1. Ni3FeCa2P4 (P-4m2, tetragonal): HSE06 (remark: not the ground state; doubtful: the cell isn't fully relaxed) theoretical E_gap 0.00 eV